Calculated properties

PBEsol ΔSCF on r2SCAN+rVV10 geometries predicts that a surface Ru atom (bonded to H and 9 Ru, and to 2 C of the adsorbate; 0.1 Å above the adsorbate-free surface's top heavy atom) beside intact adsorbed Ru(acac)3 on uncovered (0001) face of ruthenium (coverage 0.63 per nm²) (remark: its lab check passed, but had no case like this; partly dissociated, with a bond stretched by over 18%) has a core-level Ru 3d5/2 binding energy (from the Fermi level, calibrated to one measured line) of 279.73 eV and a core-level Ru 3d5/2 binding-energy shift (relative to the substrate's own line) of -0.27 eV.